First-principles data

r²SCAN predicts that Al2PSb in Pmn21 has a ΔEf of -0.4 eV atom⁻¹.
HSE06 gives Ca2VN3 in C2/c a ΔEf of -1.1 eV atom⁻¹.